{"formula": "iron cobalt indium nitride FeCo2InN", "sg": "P4/mmm", "xc": "r²SCAN", "elastic constant C11 [GPa]": 327, "elastic constant C12 [GPa]": 142, "elastic constant C13 [GPa]": 123, "elastic constant C33 [GPa]": 403, "elastic constant C44 [GPa]": 76.6, "elastic constant C66 [GPa]": 106}
{"formula": "Ca2ScSbO6", "sg": "C2/m", "xc": "r²SCAN shifted to the HSE06 gap", "direct-transition absorption onset at α = 1 × 10⁴ cm⁻¹ [eV]": 6.32, "calculated onset–gap separation (E_onset − E_gap) [eV]": 0.79, "direct-transition absorption onset at α = 10 × 10⁴ cm⁻¹ [eV]": 6.55, "α_direct at λ = 589 nm [per μm]": 0.00, "ideal solar cell efficiency η (thickness L = 0.5 μm, direct absorption) [%]": 0.0}
{"formula": "intermetallic RbMnBi", "sg": "P4/nmm", "xc": "r²SCAN+rVV10", "conduction-band effective mass [m_e]": 0.15}
{"formula": "strontium silver gold nitride Sr6AgAu2N", "sg": "P21/c", "xc": "r²SCAN", "mean Bader basin volume V_Bader of Sr [Å³]": 23.6, "mean Bader basin volume V_Bader of Ag [Å³]": 46.8, "mean Bader basin volume V_Bader of Au [Å³]": 52.9, "mean Bader basin volume V_Bader of N [Å³]": 23.2}
{"formula": "RbLaHgTe3", "sg": "Cmcm", "xc": "r²SCAN+rVV10", "formation energy relative to the convex hull [meV atom⁻¹]": 0.0, "cohesive energy (E_coh) [eV per atom]": 3.45, "crystal density [g/cm^3]": 6.05, "DFT+SOC formation energy [eV per atom]": -1.239}
{"formula": "K3Ac2PuO6", "sg": "C2/m", "xc": "r²SCAN+U", "net magnetic moment μ [μB/atom]": 0.00}
{"formula": "intermetallic Ni7Pt2Cu", "sg": "P-1", "xc": "r²SCAN", "elastic constant C44 [GPa]": 95.2, "elastic constant C55 [GPa]": 97.2, "elastic constant C66 [GPa]": 82.3, "elastic constant C14 [GPa]": 12.1, "elastic constant C15 [GPa]": 6.3, "elastic constant C16 [GPa]": -33.2}
{"formula": "Li2AcRhH8", "sg": "P-3m1", "xc": "r²SCAN", "average Li Bader charge [e]": 0.89, "average Ac Bader charge [e]": 2.10, "average Rh Bader charge [e]": -0.07, "average H Bader charge [e]": -0.48}
{"formula": "intermetallic Ba2Ag3Ga4Sn", "sg": "P-4m2", "xc": "r²SCAN", "absorptive part of the interband relative permittivity at 0.5 eV": 72, "absorptive part of the interband relative permittivity at 0.75 eV": 62, "absorptive part of the interband relative permittivity at 1 eV": 30, "absorptive part of the interband relative permittivity at 1.25 eV": 18, "absorptive part of the interband relative permittivity at 1.5 eV": 18, "absorptive part of the interband relative permittivity at 2 eV": 17}
{"formula": "Sn3SeS2", "sg": "Immm", "xc": "r²SCAN+rVV10", "electron occupation of the 5s subshell per tin atom": 1.9, "barycentre of the filled part of the Sn 5s band referenced to the Fermi energy [eV]": -6.34, "electron occupation of the 5p subshell per tin atom": 1.7, "electron occupation of the 4p subshell per selenium atom": 4.5, "barycentre of the filled part of the Se 4p band referenced to the Fermi energy [eV]": -3.82, "electron occupation of the 3p subshell per sulfur atom": 4.6}
{"formula": "yttrium nickel aluminum oxide Y2NiAlO6", "sg": "P21/c", "xc": "r²SCAN+U", "heat of formation [eV per atom]": -3.08}
{"formula": "InGaSeS2", "sg": "Cmc21", "xc": "r²SCAN+rVV10", "hole DOS mass mdh [m_e]": 2.3, "300 K effective density of valence-band states NV [per cm³]": 8.5e+19, "energy offset between the first and second valence bands [eV]": 0.17}